Simulation summary

With HISS, we obtain for interstitial molecular O<sub>2</sub> in amorphous indium zinc oxide (In:Zn = 2:1) (remark: a learned potential made the glass; not checked against measurements, and a related check on crystals missed) a standard deviation over sites beside voids of the transition level (0/-1) of 0.30 eV.

With HISS, we obtain for interstitial molecular O<sub>2</sub> in amorphous indium zinc oxide (In:Zn = 1:1) (remark: a learned potential made the glass; not checked against measurements, and a related check on crystals missed) a standard deviation over sites beside voids of the transition level (0/-2) of 0.25 eV and a standard deviation over sites beside voids of the transition level (0/-1) of 0.38 eV.